Calculated properties

A7 phosphorus (R-3m)
functional: r2SCAN
maximum phonon energy: 55 meV

V2Mo5 (C2/m)
functional: r2SCAN
maximum phonon energy: 38 meV